| Formula | Symmetry | Functional | Result | experiment |
|---|---|---|---|---|
| V3Ge | P4/mmm, tetragonal | r2SCAN meta-GGA | formation energy -0.30 eV per atom | V3Ge (cubic, Pm-3n): formation enthalpy = -0.3659 eV/atom (298 K) |
| La2Pd3Si | Pmm2, orthorhombic | r2SCAN meta-GGA | resistivity times mean free path along worst axis 22.4 ×10⁻¹⁶ Ω m² | - |
| PbNpBO6 | C2, monoclinic | r2SCAN meta-GGA | electron effective mass 45.00 electron masses | - |
| Zn7Ga | I4/mmm, tetragonal | r2SCAN meta-GGA | width of hyperbolic range 0.00 eV; mean interband ε2 from 800 to 2500 nm 34 | - |
| Ba2Ti3Ta4O18 | P21/c, monoclinic | r2SCAN meta-GGA | electron mass (at 9° from a) 1.1 m_e; electron mass (along b) 2.4 m_e; electron mass (at 9° from the normal to the ab plane) 2.7 m_e | - |
| Y17Al12 | I-43m, cubic | r2SCAN meta-GGA | permittivity at 633 nm (ε1) -3.6; permittivity at 633 nm (ε2) 22 | - |
| Cr2IrAl2B2 | Cmmm, orthorhombic | r2SCAN meta-GGA | nearest neighbours (B–B) 1.76 Å; nearest neighbours (Cr–B) 2.17 Å; nearest neighbours (Al–B) 2.24 Å; nearest neighbours (Ir–Al) 2.57 Å | - |
| BaSrSeS | R3m | r2SCAN+rVV10 shifted to the HSE06 gap | refractive index at long wavelengths 2.14; electronic permittivity 4.59; refractive index at 589 nm 2.25; birefringence at long wavelengths 0.006; birefringence at 589 nm 0.007; Abbe number 14 | - |
| Ba4ScPu3O12 | Im-3m, cubic | r2SCAN meta-GGA | formation energy -3.32 eV per atom | - |
| CaRh4As12 | Im-3, cubic | r2SCAN meta-GGA | reflectance (450 nm) 52 %; reflectance (550 nm) 52 %; reflectance (633 nm) 47 %; reflectance (650 nm) 47 % | - |
| Sr2Pt3Ga5 | Ibam | r2SCAN meta-GGA | states at the Fermi level per eV per atom of its element (Sr 4d) 0.35; states at the Fermi level per eV per atom of its element (Pt 5d) 0.21; states at the Fermi level per eV per atom of its element (Ga 4s) 0.047; states at the Fermi level per eV per atom of its element (Ga 4p) 0.33 | - |
| BaSr2Zn9 | R-3m | r2SCAN meta-GGA | electrons per atom (filled shells, Ba 5p) 6.0; band centre from the Fermi level (filled shells, Ba 5p) -13.64 eV; electrons per atom (filled shells, Zn 3d) 10; band centre from the Fermi level (filled shells, Zn 3d) -7.34 eV | - |
| RbLiAg2Te2 | C2/m, monoclinic | r2SCAN+SOC | valence spin splitting 0.00 meV; valence spin splitting coefficient α 0.00 eV Å; conduction spin splitting 0.00 meV; conduction spin splitting coefficient α 0.00 eV Å | - |
| Sc3NpS6 | P21/m, monoclinic | r2SCAN meta-GGA | calculated band gap 0.22 eV | - |
| OsC3O3I2 | C2/m, monoclinic | r2SCAN+rVV10 shifted to the HSE06 gap | refractive index at 589 nm (along b) 2.12; refractive index at 589 nm (at 37° from c) 2.13; refractive index at 589 nm (at 19° from a) 2.25 | - |
| rubidium copper trifluoride (RbCuF3) | P4/mbm, tetragonal | r2SCAN meta-GGA | hole mass (in the ab plane) 4.8 m_e; hole mass (along c) 4.7 m_e | - |